cesium vanadium telluride (Cs2VTe3) in #63 by r²SCAN+rVV10 -> dNN(V–Te) 2.53 Å, dNN(Cs–Te) 3.78 Å
YMgRh2 intermetallic in #225 by DFT (r2SCAN) -> dNN(Mg–Rh) 2.83 Å, dNN(Y–Rh) 2.83 Å
rubidium calcium cadmium fluoride (Rb3CaCd2F9) in #164 by DFT (r2SCAN) -> dNN(Cd–F) 2.21 Å, dNN(Ca–F) 2.22 Å, dNN(Rb–F) 3.09 Å
HfNb intermetallic in #74 by DFT (r2SCAN) -> distance between nearest niobium atoms 2.62 Å, dNN(Hf–Nb) 3.01 Å
rubidium osmium hydride (Rb3OsH7) in #42 by DFT (r2SCAN) -> dNN(Os–H) 1.66 Å, dNN(Rb–H) 2.70 Å
Y6As2PS3 in #12 by DFT (r2SCAN) -> dNN(Y–P) 2.78 Å, dNN(Y–S) 2.82 Å, dNN(Y–As) 2.83 Å
La5Mg intermetallic in #12 by DFT (r2SCAN) -> dNN(La–Mg) 3.38 Å, distance between nearest lanthanum atoms 3.58 Å
IrGaAl intermetallic in #62 by DFT (r2SCAN) -> dNN(Ir–Ga) 2.52 Å, dNN(Ir–Al) 2.60 Å
C24H20BCs (cesium tetraphenylborate) in #121 by r²SCAN+rVV10 -> dNN(C–H) 1.08 Å, distance between nearest carbon atoms 1.39 Å, dNN(B–C) 1.64 Å, dNN(Cs–C) 3.40 Å
potassium sodium hafnium sulfide (KNaHfS3) in #12 by DFT (r2SCAN) -> dNN(Hf–S) 2.56 Å, dNN(Na–S) 2.79 Å, dNN(K–S) 3.04 Å
Ag5AsSe6 in #12 by DFT (r2SCAN) -> dNN(Ag–Se) 2.61 Å, dNN(As–Se) 2.66 Å
Ti3In in Pm-3m by DFT (r2SCAN) -> dNN(Ti–In) 2.98 Å, distance between nearest titanium atoms 2.98 Å